Calculated properties

According to r²SCAN, the orthorhombic antipolar polymorph of Hf0.5Zr0.5O2 with Pbca symmetry (clamped to the polar phase's (001) plane at +1% biaxial strain, in its own lowest orientation, one quasi-random Hf16Zr16O64 cell) (remark: not checked against measurements) has an energy relative to the polar orthorhombic Pca2_1 film of -14.1 meV per formula unit.

At the r²SCAN level, antipolar orthorhombic (Pbca) HfO2 (clamped to the polar phase's (101) plane at -3% biaxial strain, in its own lowest orientation) (remark: not checked against measurements) shows an energy relative to the polar orthorhombic Pca2_1 film of -30.8 meV per formula unit.

At the GGA-PBEsol level, Ce-substituted Pbca Hf0.5Zr0.5O2 (antipolar orthorhombic), Ce/(all cations) = 6.25% (clamped to the polar phase's (111) plane at +3% biaxial strain, in its own lowest orientation, one quasi-random Hf15Zr15Ce2O64 cell) (remark: not checked against measurements) shows an energy relative to the polar orthorhombic Pca2_1 film of -0.3 meV per formula unit.

At the HSE06 on r2SCAN+rVV10 geometries level, monoclinic (P21/c) HfO2 with Ba on 3.12% of the cation sites and compensating vacancies on 1.56% of the O sites (clamped to the polar phase's (001) plane at -3% biaxial strain, in its own lowest orientation, one quasi-random Hf31BaO63 cell) (remark: not checked against measurements) shows an energy relative to the polar orthorhombic Pca2_1 film of -41.3 meV per formula unit.

At the r²SCAN level, magnesium-doped tetragonal HfO2 (space group P42/nmc) with Mg on 3.12% of its cation sites and compensating vacancies on 1.56% of its O sites (clamped to the polar phase's (001) plane at -1% biaxial strain, in its own lowest orientation, one quasi-random Hf31MgO63 cell) (remark: the same calculation in r2SCAN+rVV10 missed its lab check; the tetragonal cell is distorted, and is tetragonal only on average) shows an energy relative to the polar orthorhombic Pca2_1 film of 57.3 meV per formula unit.

According to r²SCAN, Ti-substituted ZrO2 (monoclinic, P21/c) with a Ti cation fraction of 6.25% (clamped to the polar phase's (001) plane at -2% biaxial strain, in its own lowest orientation, one quasi-random Zr30Ti2O64 cell) (remark: not checked against measurements) has an energy relative to the polar orthorhombic Pca2_1 film of -45.5 meV per formula unit.

According to r²SCAN, Ge-substituted Hf0.5Zr0.5O2 (monoclinic, P21/c) with a Ge cation fraction of 6.25% (clamped to the polar phase's (001) plane at -1% biaxial strain, in its own lowest orientation, one quasi-random Hf15Zr15Ge2O64 cell) (remark: not checked against measurements) has an energy relative to the polar orthorhombic Pca2_1 film of -33.9 meV per formula unit.

At the LDA level, Ge-doped polar orthorhombic ZrO2 (Pca2₁) with Ge on 6.25% of cation sites (clamped to the polar phase's (001) plane at -3% biaxial strain, in its own lowest orientation, one quasi-random Zr30Ge2O64 cell) (remark: not checked against measurements) shows an energy relative to the polar orthorhombic Pca2_1 film of -55.5 meV per formula unit.

According to LDA, vacancy-compensated Mg-doped Hf0.5Zr0.5O2 in the antipolar Pbca structure, 3.12% Mg on cation sites, 1.56% V_O on O sites (clamped to the polar phase's (111) plane at -1% biaxial strain, in its own lowest orientation, one quasi-random Zr16Hf15MgO63 cell) (remark: not checked against measurements) has an energy relative to the polar orthorhombic Pca2_1 film of -15.4 meV per formula unit.

According to GGA-PBEsol, vacancy-compensated Ga-doped Hf0.5Zr0.5O2 (monoclinic, P21/c) with 6.25% Ga on cation sites and 1.56% vacancies on O sites (clamped to the polar phase's (001) plane at -2% biaxial strain, in its own lowest orientation, one quasi-random Hf15Zr15Ga2O63 cell) (remark: not checked against measurements) has an energy relative to the polar orthorhombic Pca2_1 film of -41.7 meV per formula unit.

According to r²SCAN, vacancy-compensated Ba-doped ZrO2 in the antipolar Pbca structure, 3.12% Ba on cation sites, 1.56% V_O on O sites (clamped to the polar phase's (111) plane at +3% biaxial strain, in its own lowest orientation, one quasi-random Zr31BaO63 cell) (remark: not checked against measurements) has an energy relative to the polar orthorhombic Pca2_1 film of 9.9 meV per formula unit.

At the LDA level, substoichiometric polar Pca2_1 HfO2 with uncompensated oxygen vacancies occupying 3.12% of the O sublattice (clamped to the polar phase's (001) plane at 0% biaxial strain, in its own lowest orientation, Hf32O62 cell) (remark: not checked against measurements) shows an energy relative to the polar orthorhombic Pca2_1 film of 0.0 meV per formula unit.

According to r²SCAN, ZrO2, tetragonal, S.G. P42/nmc (clamped to the polar phase's (001) plane at +2% biaxial strain, in its own lowest orientation) (remark: the same calculation in r2SCAN+rVV10 missed its lab check; the tetragonal cell is distorted, and is tetragonal only on average) has an energy relative to the polar orthorhombic Pca2_1 film of -30.3 meV per formula unit.

According to GGA-PBEsol, ZrO2:Y (Pca2₁, 6.25% cation-site substitution, 1.56% of O sites vacant for charge balance) (clamped to the polar phase's (111) plane at -1% biaxial strain, in its own lowest orientation, one quasi-random Zr30Y2O63 cell) (remark: not checked against measurements) has an energy relative to the polar orthorhombic Pca2_1 film of -0.2 meV per formula unit.

According to LDA, polar orthorhombic (Pca21) ZrO2 with Sc on 6.25% of the cation sites and compensating vacancies on 1.56% of the O sites (clamped to the polar phase's (001) plane at +2% biaxial strain, in its own lowest orientation, one quasi-random Zr30Sc2O63 cell) (remark: not checked against measurements) has an energy relative to the polar orthorhombic Pca2_1 film of -12.3 meV per formula unit.

According to HSE06 on r2SCAN+rVV10 geometries, yttrium-doped tetragonal Hf0.5Zr0.5O2 (space group P42/nmc) with Y on 6.25% of its cation sites and compensating vacancies on 1.56% of its O sites (clamped to the polar phase's (111) plane at -2% biaxial strain, in its own lowest orientation, one quasi-random Hf15Zr15Y2O63 cell) (remark: the same calculation in r2SCAN+rVV10 missed its lab check; the tetragonal cell is distorted, and is tetragonal only on average) has an energy relative to the polar orthorhombic Pca2_1 film of -3.7 meV per formula unit.

At the LDA level, vacancy-compensated Ca-doped ZrO2 (monoclinic, P21/c) with 3.12% Ca on cation sites and 1.56% vacancies on O sites (clamped to the polar phase's (111) plane at +3% biaxial strain, in its own lowest orientation, one quasi-random Zr31CaO63 cell) (remark: not checked against measurements) shows an energy relative to the polar orthorhombic Pca2_1 film of -41.2 meV per formula unit.

At the LDA level, vacancy-compensated Ca-doped HfO2 (monoclinic, P21/c) with 3.12% Ca on cation sites and 1.56% vacancies on O sites (clamped to the polar phase's (001) plane at -2% biaxial strain, in its own lowest orientation, one quasi-random Hf31CaO63 cell) (remark: not checked against measurements) shows an energy relative to the polar orthorhombic Pca2_1 film of -30.2 meV per formula unit.

According to HSE06 on r2SCAN+rVV10 geometries, aluminum-doped tetragonal ZrO2 (space group P42/nmc) with Al on 6.25% of its cation sites and compensating vacancies on 1.56% of its O sites (clamped to the polar phase's (111) plane at +2% biaxial strain, in its own lowest orientation, one quasi-random Zr30Al2O63 cell) (remark: the same calculation in r2SCAN+rVV10 missed its lab check; the polar phase is strongly distorted; the tetragonal cell is distorted, and is tetragonal only on average) has an energy relative to the polar orthorhombic Pca2_1 film of 1.1 meV per formula unit.

At the GGA-PBEsol level, vacancy-compensated La-doped Hf0.5Zr0.5O2 (monoclinic, P21/c) with 6.25% La on cation sites and 1.56% vacancies on O sites (clamped to the polar phase's (001) plane at -1% biaxial strain, in its own lowest orientation, one quasi-random Hf15Zr15La2O63 cell) (remark: not checked against measurements) shows an energy relative to the polar orthorhombic Pca2_1 film of -19.6 meV per formula unit.

According to LDA, ZrO2:Sr (Pca2₁, 3.12% cation-site substitution, 1.56% of O sites vacant for charge balance) (clamped to the polar phase's (001) plane at -3% biaxial strain, in its own lowest orientation, one quasi-random Zr31SrO63 cell) (remark: not checked against measurements) has an energy relative to the polar orthorhombic Pca2_1 film of -61.0 meV per formula unit.

According to GGA-PBEsol, gadolinium-doped tetragonal ZrO2 (space group P42/nmc) with Gd on 6.25% of its cation sites and compensating vacancies on 1.56% of its O sites (clamped to the polar phase's (111) plane at +2% biaxial strain, in its own lowest orientation, one quasi-random Zr30Gd2O63 cell) (remark: the same calculation in r2SCAN+rVV10 missed its lab check; the tetragonal cell is distorted, and is tetragonal only on average) has an energy relative to the polar orthorhombic Pca2_1 film of -7.6 meV per formula unit.

At the GGA-PBEsol level, scandium-doped tetragonal Hf0.5Zr0.5O2 (space group P42/nmc) with Sc on 6.25% of its cation sites and compensating vacancies on 1.56% of its O sites (clamped to the polar phase's (111) plane at +2% biaxial strain, in its own lowest orientation, one quasi-random Hf15Zr15Sc2O63 cell) (remark: the same calculation in r2SCAN+rVV10 missed its lab check; the tetragonal cell is distorted, and is tetragonal only on average) shows an energy relative to the polar orthorhombic Pca2_1 film of 14.0 meV per formula unit.

According to HSE06 on r2SCAN+rVV10 geometries, Ce-substituted Pbca HfO2 (antipolar orthorhombic), Ce/(all cations) = 6.25% (clamped to the polar phase's (111) plane at 0% biaxial strain, in its own lowest orientation, one quasi-random Hf30Ce2O64 cell) (remark: not checked against measurements) has an energy relative to the polar orthorhombic Pca2_1 film of -8.9 meV per formula unit.

According to r2SCAN+rVV10, polar orthorhombic (Pca21) ZrO2 with Mg on 3.12% of the cation sites and compensating vacancies on 1.56% of the O sites (clamped to the polar phase's (111) plane at +3% biaxial strain, in its own lowest orientation, one quasi-random Zr31MgO63 cell) (remark: not checked against measurements; the polar phase is strongly distorted; the best-oriented polar phase is strongly distorted) has an energy relative to the polar orthorhombic Pca2_1 film of 0.0 meV per formula unit.

At the HSE06 on r2SCAN+rVV10 geometries level, Ti-substituted Hf0.5Zr0.5O2 (monoclinic, P21/c) with a Ti cation fraction of 6.25% (clamped to the polar phase's (001) plane at 0% biaxial strain, in its own lowest orientation, one quasi-random Hf15Zr15Ti2O64 cell) (remark: not checked against measurements) shows an energy relative to the polar orthorhombic Pca2_1 film of -57.2 meV per formula unit.

At the LDA level, Ti-substituted HfO2 (monoclinic, P21/c) with a Ti cation fraction of 6.25% (clamped to the polar phase's (111) plane at +3% biaxial strain, in its own lowest orientation, one quasi-random Hf30Ti2O64 cell) (remark: not checked against measurements) shows an energy relative to the polar orthorhombic Pca2_1 film of -54.0 meV per formula unit.

At the r²SCAN level, calcium-doped tetragonal Hf0.5Zr0.5O2 (space group P42/nmc) with Ca on 3.12% of its cation sites and compensating vacancies on 1.56% of its O sites (clamped to the polar phase's (111) plane at -1% biaxial strain, in its own lowest orientation, one quasi-random Zr16Hf15CaO63 cell) (remark: the same calculation in r2SCAN+rVV10 missed its lab check; the tetragonal cell is distorted, and is tetragonal only on average) shows an energy relative to the polar orthorhombic Pca2_1 film of 30.9 meV per formula unit.

According to GGA-PBEsol, tetragonal (P42/nmc) Hf0.5Zr0.5O2 with Gd on 6.25% of the cation sites and compensating vacancies on 1.56% of the O sites (clamped to the polar phase's (001) plane at 0% biaxial strain, in its own lowest orientation, one quasi-random Hf15Zr15Gd2O63 cell) (remark: the same calculation in r2SCAN+rVV10 missed its lab check) has an energy relative to the polar orthorhombic Pca2_1 film of 25.1 meV per formula unit.

At the r2SCAN+rVV10 level, HfO2:Al (Pca2₁, 6.25% cation-site substitution, 1.56% of O sites vacant for charge balance) (clamped to the polar phase's (001) plane at +2% biaxial strain, in its own lowest orientation, one quasi-random Hf30Al2O63 cell) (remark: not checked against measurements) shows an energy relative to the polar orthorhombic Pca2_1 film of -13.6 meV per formula unit.

According to HSE06 on r2SCAN+rVV10 geometries, vacancy-compensated Al-doped Hf0.5Zr0.5O2 (monoclinic, P21/c) with 6.25% Al on cation sites and 1.56% vacancies on O sites (clamped to the polar phase's (111) plane at +1% biaxial strain, in its own lowest orientation, one quasi-random Hf15Zr15Al2O63 cell) (remark: not checked against measurements; the monoclinic phase is strongly distorted) has an energy relative to the polar orthorhombic Pca2_1 film of 20.1 meV per formula unit.

According to GGA-PBEsol, Ce-substituted Pbca ZrO2 (antipolar orthorhombic), Ce/(all cations) = 6.25% (clamped to the polar phase's (111) plane at -3% biaxial strain, in its own lowest orientation, one quasi-random Zr30Ce2O64 cell) (remark: not checked against measurements) has an energy relative to the polar orthorhombic Pca2_1 film of -9.2 meV per formula unit.